Computed values

DFT (LDA) gives monoclinic Co2PtFe2Mn (space group P2/m, monoclinic) a density of states within about 0.4 eV of the Fermi energy of 1.040 states/eV per atom, a near-EF spin polarization of -60.98 % and a maximum local spin moment of 3.267 Bohr magnetons. r²SCAN+SOC predicts that orthorhombic PbIn3Ru2 (space group Fmmm, orthorhombic) has a density of states within about 0.4 eV of the Fermi energy of 0.528 states/eV per atom. TM predicts that L21 AlMn2Ti (remark: doubtful) has a density of states within about 0.2 eV of the Fermi energy of 0.473 states/eV per atom, a mean magnitude of the group velocity on the Fermi surface of 1.770 10⁵ m/s, a near-EF spin polarization of -87.45 % and a maximum local spin moment of 1.896 Bohr magnetons. DFT (r2SCAN) predicts that the Vac(Ti)[0] defect in triclinic ordered Zr0.75Ti0.25N (space group P-1, triclinic) (32-atom cell, chemical potentials of the pure elements) has a defect formation energy of 2.45 eV. rev-vdW-DF2 gives a sheet of Tl4ZrSe4 (space group C2/m) (2 layers) a calculated lowest direct band-gap energy E_dir of 1.050 eV. WC gives tetragonal WNiFe2 (space group P4/mmm, tetragonal) a density of states within about 0.4 eV of the Fermi energy of 0.863 states/eV per atom, a near-EF spin polarization of -21.64 % and a maximum local spin moment of 0.957 Bohr magnetons. DFT (LDA) predicts that monoclinic AlB7N4P4 (space group Cm, monoclinic) (remark: doubtful: it includes the strain energy of another functional's geometry) has a ΔEf of -0.49 eV per atom. DFT-PBEsol predicts that the Vac(Hf)[0] defect in tetragonal Al5CuHf (space group P4/mmm, tetragonal) (supercell size: 28 atoms) has a density of states within about 0.4 eV of the Fermi energy of 0.389 states/eV per atom.